Simulation summary

Crystal, Space group, Case, Functional, Volume [Å³/atom]
trigonal PdAu, "P-3m1, no. 164", 3 + 3 superlattice, LDA, 15.5